1. BaCa4Te5 in R-3m: r2SCAN+rVV10 G 25 GPa, elastic modulus (E) 61 GPa
2. CoPd (10-14) in #166: DFT (r2SCAN) vacuum work function 4.87 eV
3. Ba2O6ThZr in #14: DFT (r2SCAN) E_form -3.59 eV atom⁻¹
4. LuGe in Cmcm: DFT (r2SCAN) G 61 GPa, elastic modulus (E) 149 GPa
5. wurtzite BrLi (21-30): r2SCAN+rVV10 γ_surf 0.28 J/m²
6. double perovskite AlCa2NbO6 (100): DFT (r2SCAN) γ_surf 1.52 J/m²
7. 2H-CSi in #186, C vacancy: r2SCAN, against HSE06's band edges donor level below the CBM 1.27 eV, acceptor level above the VBM 2.66 eV, deepest defect energy level (above the VBM or below the CBM, whichever is closer) 1.50 eV
8. Bi2La4Mg in #122: DFT (r2SCAN) net spin moment 0.00 μ_B/atom
9. Li2PtSi3 in #194: DFT (r2SCAN) volumetric mass density 5.64 g/cm^3, energy relative to competing phases -57 meV per atom, cohesive energy 4.33 eV atom⁻¹, DOS(EF) 0.03 per eV per atom
10. ErPt3Ga2 in P63/mmc, (10-12) surface: DFT (r2SCAN) γ_surf 1.51 J/m²
11. MnTe6Ti3 in #148: DFT (r2SCAN) atomic volume 26.3 Å³ per atom
12. Cs2SnTe4 in #2: r2SCAN+rVV10 net spin moment 0.00 μ_B/atom
13. Ni8PdPt3Ir4O32 in Pmm2: DFT (r2SCAN) (remark: the magnetic order is undecided) net spin moment 0.19 μ_B/atom
14. Ni2SeSnTe2 (001) in #4: RPBE energy of hydrogen adsorption with the revised Perdew–Burke–Ernzerhof (RPBE) functional 0.24 eV, energy of adsorption of CO (GGA-RPBE) -0.56 eV, E_ads(H) − E_ads(CO) (RPBE) 0.80 eV
15. Ba2Br2CsH5Na2 in #139: DFT (r2SCAN) bulk modulus B0 24 GPa
16. AsHfMnO8 in #11: hybrid DFT (HSE06) calculated band-gap energy 2.94 eV
17. AlI3O9 in #173: DFT (r2SCAN) E_form -0.86 eV atom⁻¹
18. IrSiTb in #62: DFT (r2SCAN) E_form -1.14 eV atom⁻¹
19. wurtzite SZn in #186: an optimally tuned hybrid (PBE-based) tuned amount of Fock exchange in the short range 32.0 %, Wannier spread Ω of the orbital used for tuning 1.99 Å²
20. La2O3SSr in #160: DFT (r2SCAN) G 40 GPa, elastic modulus (E) 106 GPa
21. Ra7Ba25O32 in R-3m: hybrid DFT (HSE06) calculated band-gap energy 3.23 eV
22. AlInS3 in #169, Al-site Be: r2SCAN, against HSE06's band edges acceptor level above the VBM 0.93 eV, deepest defect energy level (above the VBM or below the CBM, whichever is closer) 0.93 eV, peak position of the acceptor luminescence band 1.24 eV, classical carrier capture barrier ΔEb 0.60 eV
23. La3YTi2O10 in Pm: hybrid DFT (HSE06) calculated smallest direct gap 5.22 eV
24. MgAl2SiP4 in Pmn21: DFT (r2SCAN) G 43 GPa, elastic modulus (E) 111 GPa
25. ScTe4Zr in #10: r2SCAN+rVV10 bulk modulus B0 30 GPa
26. Ge2Ho2In (100) in #127: DFT (r2SCAN) vacuum work function 3.86 eV
27. LaYSi2B2O10 in Pc: hybrid DFT (HSE06) calculated band-gap energy 7.15 eV
28. Hg2Pd5Sn in #123: DFT (PBEsol) net spin moment 0.00 μ_B/atom
29. BBe2GeN5Si in #5: DFT (r2SCAN) atomic volume 8.1 Å³ per atom
30. GaSi5W3 (111) in #5: DFT (r2SCAN) γ_surf 2.09 J/m²
31. Bi3In4Ni6Sn (0001) in #160, slab: large: learned potential, on a structure that it relaxed and DFT didn't C adsorption energy from a machine-learned potential (geometry optimized with that potential, not DFT) 3.42 eV, adsorption energy of CH3 predicted by a machine-learned interatomic potential on its own optimized structure, with no DFT optimization 0.70 eV, MLIP adsorption energy of C relative to that of CH3 (MLIP-relaxed structure, no DFT relaxation) 2.72 eV
32. Al2C3Y2 in #12: DFT (r2SCAN) bulk modulus B0 114 GPa